Within r2SCAN ΔSCF on r2SCAN+rVV10 geometries, an F atom (bonded to W; F-W 1.80 Å; one of 3 alike) of intact adsorbed WF6 on AlN(0001) surface with three F atoms per four surface Al atoms (θ = 1.00 nm⁻²) (remark: not checked against measurements; the slab has an unscreened polarization field; a bond of the surface opens) is found to have a F 1s BE shift, initial-state part (reference: F bonded to W in gas-phase WF<sub>6</sub>) of 1.26 eV.
Within r2SCAN ΔSCF on r2SCAN+rVV10 geometries, an F atom (in F5Mo; bonded to Mo; one of 2 alike) of reacted MoF6 (split into F5MoO (with O from the slab, on La) and F (on La)) on bare h-La<sub>2</sub>O<sub>3</sub>(0001) (θ = 0.83 nm⁻²) (remark: not checked against measurements; other products may be lower) is found to have a F 1s BE shift, initial-state part (reference: F bonded to Mo in gas-phase MoF<sub>6</sub>) of -0.86 eV.
Within r2SCAN ΔSCF on r2SCAN+rVV10 geometries, an F atom (bonded to Cl) of intact adsorbed ClF3 on bare, unpassivated (-111) surface of the monoclinic polymorph of HfO<sub>2</sub> (θ = 0.76 nm⁻²) (remark: not checked against measurements; at best metastable, as a reacted form is lower) is found to have an initial-state part of the F 1s shift (relative to F bonded to Cl in gaseous ClF3, 1.61 Å from its heavy neighbour) of -2.61 eV.